Computed values

- La2NiRhGe4 in Amm2, (001)-oriented surface, terminated by half a plane of Ge, with La beneath and, on the other side, terminated by half a plane of Ge, with Ge and La beneath: r²SCAN mean E_surf 1.39 J/m², mean direction-averaged surface stress (tensile positive) 0.2 N/m
- ordered Ga0.25Al0.75P in P-43m, (100)-oriented surface, terminated by Ga (out of GaAl), with 2 P beneath and, on the other side, terminated by Al (out of GaAl), with 2 P beneath: r²SCAN mean E_surf 1.36 J/m², onset of empty surface states below the bulk CB edge 0.60 eV, mean direction-averaged surface stress (tensile positive) -0.3 N/m
- Y2Cu2In in P4/mbm, (110)-oriented surface, terminated by half a plane of Y, with 2 In beneath and, on the other side, terminated by half a plane of Y, with Cu beneath: r²SCAN mean E_surf 1.36 J/m², mean direction-averaged surface stress (tensile positive) 0.8 N/m
- Sc6CoAl2 in P-62m, (11-20)-oriented surface, terminated by 2 Sc, with CoAl2 beneath and, on the other side, Sc-terminated, with 2 Sc beneath: r²SCAN mean E_surf 1.29 J/m², mean direction-averaged surface stress (tensile positive) 1.0 N/m
- EuRhSi3 in I4mm, (101) surface, ending in Si over Si and Rh and, on the other side, ending in Eu over Si: r²SCAN mean E_surf 1.35 J/m², mean direction-averaged surface stress (tensile positive) 1.3 N/m
- Ni3O4 in Fd-3m, (311)-oriented surface, terminated by 3 O, with O beneath and, on the other side, Ni-terminated, with 3 O beneath: r²SCAN mean E_surf 1.42 J/m², mean direction-averaged surface stress (tensile positive) 1.1 N/m
- Ca3MgTe4 in Cmmm, (010)-oriented surface, Ca2Te2-terminated, with CaMgTe2 beneath and, on the other side, CaMgTe2-terminated, with Ca2Te2 beneath: r²SCAN+rVV10 mean E_surf 0.43 J/m², mean direction-averaged surface stress (tensile positive) 0.9 N/m
- Cu2ZnGaTe4 in I-42m, (101)-oriented surface, terminated by half a plane of Zn, with Te beneath: r²SCAN+rVV10 mean E_surf 0.61 J/m², mean direction-averaged surface stress (tensile positive) 0.3 N/m